Within LAK, Si substituting for N (site 5 of 8) in InAl7N8 in Pm (1 in 16) is found to have a calculated largest energy gap near the Fermi level of 1.364 eV and a calculated gap between the highest occupied and lowest unoccupied levels of 0.000 eV.
Lu substituting for La (site 1 of 2) in La2TaNbO8 in P2 (1 in 4) was studied in DD-r2SCANH, where its calculated largest energy gap near the Fermi level equals 5.770 eV and its calculated gap between the highest occupied and lowest unoccupied levels equals 5.770 eV.